optB88-vdW//rev-vdW-DF2 predicts that HCOOH adsorbed on (CH3)3CN-precovered Mo(321) with 3.0 (CH3)3CN per nm² (in-plane cell area 1.67 nm²) (remark: the same calculation in rev-vdW-DF2 missed its lab check on clean surfaces; the layer rearranges into a lower form than its reference; the search may have missed a lower arrangement of the layer; the clean surface's cell may differ in width) has a change in E_ads with respect to the pristine surface (positive = less strongly bound) of 0.29 eV.